First-principles data

MoW₂Se₂S₂Te₂ (Cm)
functional: CAM-B3LYP
calculated electronic band gap: 4.17 eV